Computed values

r2SCAN+rVV10 predicts that P31c Si3N4(10-10) on P-3m1 BaMg2P2(0001) has a work of separation per unit area of 1.99 J m⁻², a closest atomic contact across the interface of 2.01 Å and an interface dipole potential step ΔV of 1.17 eV.
r2SCAN+rVV10 gives a film of tetragonal AgInS$_2$ (110) on tetragonal InGaP$_2$ (100) [zincblende (110)] a work of separation per unit interface area of 1.45 J m⁻², a minimum atom–atom separation across the interface of 2.32 Å and an interfacial dipole shift of 0.12 eV.
r2SCAN+rVV10 predicts that P63/mmc Zn(0001) on I41/amd YVO4(100) (remark: this method failed a lab check: work of separation) has a work of separation per unit area of 0.50 J m⁻².
r2SCAN+rVV10 predicts that a film of hexagonal BeO (10$\bar{1}$0) on orthorhombic AlInN$_2$ (110) [wurtzite (10-10)] has a work of separation per unit area of 1.01 J m⁻², a closest atomic contact across the interface of 1.74 Å and an interface dipole potential step ΔV of -0.32 eV.